Computed values

In6AlAs7 in Cm / MACE-MPA-0 (machine-learned potential) / formation energy: -0.27 eV/atom
SrBaHf2O6 in P4/mmm / SevenNet-l3i5 (machine-learned potential) / formation energy: -3.38 eV/atom